Calculated properties

According to HSE06 on r2SCAN geometries, an In atom (bonded to 5 O; 3.56 Å from the defect) at an O vacancy holding one H (charge +1; as H on metal; the missing O was bonded to 1 In, 1 Ga and 1 Zn; nearest metals In at 2.0 Å, Zn at 2.0 Å, Ga at 3.4 Å, In at 3.6 Å and Zn at 4.1 Å) in InGaZnO4 in a low-density amorphous state at 4.75 g/cm³ (remark: such values missed their lab check, which had only other elements; a learned potential made the glass; the sign means little, as η is near 1) has a ¹¹⁵In quadrupolar coupling constant C_Q of 113 MHz.